{"compound": "CuPbAsO4", "space_group": "P-1", "method": "r2SCAN+rVV10", "theoretical bandgap [eV]": 2.2}
{"compound": "Al-Au compound AlAu", "space_group": "P-3m1", "system": "superlattice period 4 + 4", "method": "r²SCAN", "atomic volume [Å3/atom]": 17}
{"compound": "titanium ruthenium molybdenum carbide (Ti2RuMoC4)", "space_group": "P2/m", "method": "r²SCAN", "Ru-site bond length averaged over the 6 nearest neighbours [Å]": 2.166}
{"compound": "nickel tantalum antimonide (Ni6TaSb)", "space_group": "Cmmm", "system": "constrained to the Ni6BiSb lattice", "method": "PBEsol+DMFT", "theoretical bandgap [eV]": 0.0}
{"compound": "Ir-In-Cd compound Ir2InCd", "space_group": "P4/mmm", "method": "MS2", "theoretical bandgap [eV]": 0.0}
{"compound": "SrSnN2O8", "space_group": "C2/m", "method": "SevenNet-l3i5 (machine-learned potential)", "remark": "doubtful: the cell is unstable against strain in DFT", "bulk modulus B [GPa]": 75}
{"compound": "InAlSb2", "space_group": "P-4m2", "system": "-1.6% biaxial strain in the (001) plane", "method": "HSE", "atomic volume [Å3/atom]": 32}
{"compound": "magnesium beryllium selenide (Mg2BeSe3)", "space_group": "Cc", "method": "r²SCAN", "atomic volume [Å3/atom]": 23}
{"compound": "GaAl2P2Sb", "space_group": "I-4m2", "method": "SCAN", "hole effective mass (harmonic mean over directions) [m_e]": 0.243}
{"compound": "magnesium mercury oxide (Mg6HgO7)", "space_group": "I4/mmm", "method": "r²SCAN", "DOS within ~0.4 eV of EF [states/eV per atom]": 0.025}
{"compound": "ordered Li2S0.5Se0.5", "space_group": "P4/mmm", "method": "DFT-LDA", "hole effective mass (harmonic mean over directions) [m_e]": 0.636, "GH [GPa]": 31.73, "Young's modulus (Voigt–Reuss–Hill average) [GPa]": 76.19, "elastic constant C11 [GPa]": 85.66, "elastic constant C12 [GPa]": 18.68}
{"compound": "Mg2SeI2", "space_group": "P-3m1", "method": "rev-vdW-DF2", "elastic constant C13 [GPa]": 8.91, "elastic constant C33 [GPa]": 33.66, "elastic constant C44 [GPa]": 7.85, "polycrystalline Poisson's ratio ν (Hill average)": 0.254}
{"compound": "Rb2SiH6", "space_group": "Fm-3m", "method": "DFT-LDA", "electron band mass [m_e]": 0.42}
{"compound": "TiNbSi2As2", "space_group": "P4mm", "method": "HSE", "DOS within ~0.2 eV of EF [states/eV per atom]": 0.246, "GH [GPa]": 111.3, "Young's modulus (Voigt–Reuss–Hill average) [GPa]": 269.9, "elastic constant C11 [GPa]": 299.6, "elastic constant C12 [GPa]": 88.34, "elastic constant C13 [GPa]": 74.61}
{"compound": "ordered Ge0.25Si0.75", "space_group": "Pmmn", "system": "biaxial ε∥ = -1.5%, (001) plane", "method": "DFT-LDA", "theoretical smallest direct gap [eV]": 0.620}
{"compound": "calcium gallium germanide (CaGa3Ge)", "space_group": "Cm", "method": "GGA-PBEsol", "remark": "without LO-TO splitting", "maximum zone-center phonon frequency (no LO-TO splitting) [cm^-1]": 237}